Calculated properties

| compound | space group | method | shear modulus μ [GPa] | Young modulus [GPa] |
|---|---|---|---|---|
| Sr2LaCu2O7 | No. 139 | r2SCAN | 80 | 202 |